Calculated properties

[DFT (r2SCAN)] In1 Ni1 Pt2 (I4/mmm): relative change in magnetic moment per unit volumetric strain, (dM/M)/(dV/V) = 1.12, bulk modulus = 194 GPa